Formula; Space group; Case; Theory; Remark; Result; experimental value
rhombohedral KNdS2(10-14) deposited on anti-K2NiF4-type Ca4P2O(110); -; -; r2SCAN+rVV10 with HSE06 band edges; 4f levels left out; "VBO (KNdS2 relative to Ca4P2O) -2.13 eV; CBO (KNdS2 relative to Ca4P2O) -1.10 eV"; -
hexagonal PdTe(10-10)/orthorhombic GeSe(100) Schottky contact; -; -; r2SCAN+rVV10 with HSE06 band edges; this method failed a lab check: a barrier's change between two metals on one substrate; "electron injection barrier 1.06 eV; hole injection barrier 0.274 eV"; -
post-perovskite CaPtO3(011) deposited on tetragonal CdZnTe2(001) [zincblende (100)]; -; -; r2SCAN+rVV10 with HSE06 band edges; -; "VBO (CaPtO3 relative to CdZnTe2) -1.05 eV; CBO (CaPtO3 relative to CdZnTe2) 0.528 eV"; -
I41md NbP(103) on P4/mmm FePd(100); -; -; r2SCAN+rVV10; -; "interface separation energy 3.09 J/m^2; closest atomic contact across the interface 2.22 Å; ΔΦ (NbP relative to FePd) 1.02 eV"; -
P42/mnm MgF2(100) on P-4m2 CdZnTe2(112) [zincblende (110)], fit 3; -; -; r2SCAN+rVV10; -; "interface separation energy 0.374 J/m^2; closest atomic contact across the interface 2.24 Å; potential step due to the interface dipole 0.278 eV"; -
URhSi2; Pnma; -; DFT-r2SCAN; -; formation energy from the elements -0.80 eV atom⁻¹; -
rock-salt TaC; Fm-3m; -; r2SCAN+rVV10; -; "mass density 14.50 g cm⁻³; energy relative to the most stable decomposition products -39 meV per atom; cohesive energy (E_coh) 8.75 eV atom⁻¹; electronic DOS g(E_F) 0.30 per eV per atom"; density = 14.53 g/cm³ (rock-salt (B1), X-ray diffraction), cohesive energy = 1635 kJ/mol (B1)
ε-GaSe(0001)/TiO2(101) [I41/amd]; -; -; r2SCAN+rVV10; -; "interface separation energy 0.246 J/m^2; closest atomic contact across the interface 3.03 Å; potential step due to the interface dipole -0.0855 eV"; -
monoclinic MoTe2(001)/hexagonal Nb2AlC(10-10); -; -; r2SCAN+rVV10; -; "interface separation energy 0.923 J/m^2; closest atomic contact across the interface 2.74 Å; ΔΦ (MoTe2 relative to Nb2AlC) 0.601 eV"; -
R-3m Bi2Se3(0001) on P21/m ZrS3(001); -; -; r2SCAN+rVV10; -; "interface separation energy 0.290 J/m^2; closest atomic contact across the interface 3.59 Å; potential step due to the interface dipole 0.0442 eV"; -
Pb(111)/monolayer PdSe2 junction; -; -; r2SCAN+rVV10 with HSE06 band edges; this method failed a lab check: a barrier's change between two contacts, against spectra; "electron injection barrier 0.681 eV; hole injection barrier 1.56 eV"; -
cubic MgAl2O4(111) deposited on orthorhombic RuSb2(010); -; -; r2SCAN+rVV10 with HSE06 band edges; -; "VBO (MgAl2O4 relative to RuSb2) -3.54 eV; CBO (MgAl2O4 relative to RuSb2) 3.20 eV"; -
HfN(100)/monolayer SnS junction; -; -; r2SCAN+rVV10; the sheet didn't stay whole; "unrelaxed work of adhesion 2.07 J/m^2; interfacial separation d_int 2.95 Å; WF of the contact 2.29 eV; vacuum level shift on adding the 2D layer 1.61 eV"; -
Sr4Bi2O; I4mm; start: r²SCAN; G₀W₀@r2SCAN; -; "lowest direct QP gap from one-shot GW starting from r2SCAN 2.02 eV; difference between the direct and fundamental band gaps (G0W0 from r2SCAN) 0.10 eV"; -
WTe2 on Mo0.75W0.25Te2; -; -; r2SCAN+rVV10 with HSE06 band edges; this method failed a lab check: barrier for holes; VBO (Mo0.75W0.25Te2 relative to WTe2) -0.255 eV; -
I4/mmm VNi3(101) on Ibam Ba2ZnAs2(110); -; -; r2SCAN+rVV10; -; "closest atomic contact across the interface 2.27 Å; potential step due to the interface dipole 3.16 eV"; -
Pnma SrCaSi(001) on Fddd RuAl2(101); -; -; r2SCAN+rVV10 with HSE06 band edges; -; "VBO (SrCaSi relative to RuAl2) -0.780 eV; CBO (SrCaSi relative to RuAl2) -0.533 eV"; -
orthorhombic GeS(100) deposited on orthorhombic SrZnO2(001); -; -; r2SCAN+rVV10 with HSE06 band edges; -; "VBO (GeS relative to SrZnO2) 2.66 eV; CBO (GeS relative to SrZnO2) 0.496 eV"; -
P63/mmc Re(0001) on Pnma Sr3GeO(100); -; -; r2SCAN+rVV10 with HSE06 band edges; this method failed a lab check: a barrier's change between two metals on one substrate; "electron injection barrier 0.722 eV; hole injection barrier -0.0642 eV"; -
monoclinic La2SiO5(100) deposited on zinc-blende BN(110); -; -; r2SCAN+rVV10 with HSE06 band edges; -; "VBO (La2SiO5 relative to BN) -0.781 eV; CBO (La2SiO5 relative to BN) -0.331 eV"; -
AlPt gate on Al2O3; -; -; r2SCAN with HSE06 band edges; "a learned potential made the glass; doubtful"; hole injection barrier 4.08 eV; -
cubic Pd3Sn(100)/tetragonal Zr2Ni(211); -; -; r2SCAN+rVV10; -; "interface separation energy 4.51 J/m^2; closest atomic contact across the interface 2.53 Å; ΔΦ (Pd3Sn relative to Zr2Ni) 1.30 eV"; -
RaGeS3; P21/c; (001) surface; r2SCAN+rVV10; perhaps lowered by a distortion; surface formation energy 0.50 J/m^2; -
P63mc CuI(11-20) on I41/a NbO2(101); -; -; r2SCAN+rVV10; -; "interface separation energy 0.489 J/m^2; closest atomic contact across the interface 1.95 Å; potential step due to the interface dipole -0.0649 eV"; -
Fm-3m Li2Te(110) on F-43m CdTe(110); -; -; r2SCAN+rVV10 with HSE06 band edges; -; "VBO (Li2Te relative to CdTe) -0.408 eV; CBO (Li2Te relative to CdTe) 1.22 eV"; -
Ti2AlC contact to InAs(110); -; -; r2SCAN with HSE06 band edges; "this method failed a lab check: a barrier's change between two contacts on one III–V crystal; this method failed a lab check: a barrier's change between two nitrides or other such compounds on Si or Ge"; "electron injection barrier -0.754 eV; hole injection barrier 1.00 eV"; -
rhombohedral RbLuS2(0001)/InSe(0001) [P63/mmc]; -; -; r2SCAN+rVV10; -; "interface separation energy 0.240 J/m^2; closest atomic contact across the interface 3.74 Å; potential step due to the interface dipole -2.33 eV"; -
rhombohedral Sb2Te2Se(0001) deposited on trigonal Ac2O3(0001); -; -; r2SCAN+rVV10 with HSE06 band edges; -; "VBO (Sb2Te2Se relative to Ac2O3) 1.22 eV; CBO (Sb2Te2Se relative to Ac2O3) -3.45 eV"; -
monoclinic ZrO2(110)/triclinic CaGe2O5(10-1); -; -; r2SCAN+rVV10; -; "interface separation energy 1.71 J/m^2; closest atomic contact across the interface 1.76 Å; potential step due to the interface dipole -2.51 eV"; -
orthorhombic LaYO3(100) deposited on cubic CdS(110); -; -; r2SCAN+rVV10 with HSE06 band edges; -; "VBO (LaYO3 relative to CdS) -0.660 eV; CBO (LaYO3 relative to CdS) 3.59 eV"; -
Sc3Si5 on ZnS(001); -; -; r2SCAN with HSE06 band edges; "this method failed a lab check: a barrier's change between two contacts on one III–V crystal; this method failed a lab check: a barrier's change between two nitrides or other such compounds on Si or Ge"; "electron injection barrier 1.29 eV; hole injection barrier 2.07 eV"; -
BiClTe on WSi2N4; -; -; r2SCAN+rVV10; -; "interface binding energy 14.7 meV/Å²; interface spacing 3.53 Å; interface dipole barrier 0.128 eV"; -